First-principles data

| Formula | System | Functional | Remark | Result |
|---|---|---|---|---|
| silicon-rich amorphous SiN:H network in which H makes up 13% of the atoms (Si52N56H16 cell) | reaction Si-H + HBr → Si-Br + H2 of one molecule with one Si-H bond, at one 1.49 Å bond picked as typical, with the attacked Si bonded to 2 H and 2 N, and the leaving H to 1 Si, with the molecule beside it, before it reacts | r2SCAN+rVV10 | the glass is a bond-switching model | partial charge of the attacked silicon from Bader analysis 2.89 e; Bader effective charge of the departing H atom -0.68 e; Bader charge q of the Br from the incoming molecule -0.26 e; q_Bader(transferred H) 0.20 e |
| glassy Zn2SiO4 | reaction Si-O + NH3 → Si-NH2 + H-O of one molecule with one Si-O bond, at one 1.63 Å bond picked as typical, with the attacked Si bonded to 4 O, and the leaving O to 1 Si and 2 Zn at angles of 124° and 129° to the bond, before the molecule comes | r2SCAN+rVV10 | a learned potential made the glass | partial charge of the attacked silicon from Bader analysis 3.22 e; Bader effective charge of the departing O atom -1.48 e |
| glassy La2Si2O7 | reaction Si-O + CH3OH → Si-OCH3 + H-O of one molecule with one Si-O bond, at one 1.62 Å bond picked for a low transition state, with the attacked Si bonded to 4 O, and the leaving O to 1 Si and 2 La at angles of 85° and 125° to the bond, at the transition state | r2SCAN+rVV10 | a learned potential made the glass; other bonds change too | partial charge of the attacked silicon from Bader analysis 3.22 e; Bader effective charge of the departing O atom -1.39 e; Bader charge q of the O from the incoming molecule -1.38 e; q_Bader(transferred H) 0.60 e |
| amorphous SiO_x network with stoichiometry x = 1.75 (represented by Si40O70) | reaction Si-Si + HCl → Si-Cl + H-Si of one molecule with one Si-Si bond, at one 2.3 Å bond picked for a low product, with the attacked Si bonded to 3 O and 1 Si, and the leaving Si to 3 O and 1 Si at angles of 110°, 110° and 111° to the bond, at the transition state | r2SCAN+rVV10 | the glass is a bond-switching model; other bonds change too; the highest of 2 saddles | partial charge of the attacked silicon from Bader analysis 3.15 e; Bader effective charge of the departing Si atom 3.12 e; Bader charge q of the Cl from the incoming molecule -0.70 e; q_Bader(transferred H) -0.76 e |
| porous organosilicate glass (SiCOH) with two methyl groups to three Si (modelled as Si27C18O45H54) | reaction Si-O + H2S → Si-SH + H-O of one molecule with one Si-O bond, at one 1.62 Å bond picked as typical, with the attacked Si bonded to 3 O and 1 C, and the leaving O to 2 Si at an angle of 141° to the bond, in the product | r2SCAN+rVV10 | the glass is a bond-switching model | partial charge of the attacked silicon from Bader analysis 3.00 e; Bader effective charge of the departing O atom -1.47 e; Bader charge q of the S from the incoming molecule -0.68 e; q_Bader(transferred H) 0.65 e |
| low-density SiO2 glass | reaction Si-O + HCl → Si-Cl + H-O of one molecule with one Si-O bond, at one 1.62 Å bond picked as typical, with the attacked Si bonded to 4 O, and the leaving O to 2 Si at an angle of 123° to the bond, with the molecule beside it, before it reacts | r2SCAN+rVV10 | the glass is a bond-switching model | partial charge of the attacked silicon from Bader analysis 3.25 e; Bader effective charge of the departing O atom -1.62 e; Bader charge q of the Cl from the incoming molecule -0.35 e; q_Bader(transferred H) 0.34 e |
| amorphous SiO2 with one OH group to six Si (modelled as Si36O75H6) | reaction Si-O + H2S → Si-SH + H-O of one molecule with one Si-O bond, at one 1.61 Å bond picked for a low transition state, with the attacked Si bonded to 4 O, and the leaving O to 2 Si at an angle of 140° to the bond, in the product | r2SCAN+rVV10 | the glass is a bond-switching model | partial charge of the attacked silicon from Bader analysis 3.12 e; Bader effective charge of the departing O atom -1.46 e; Bader charge q of the S from the incoming molecule -0.68 e; q_Bader(transferred H) 0.64 e |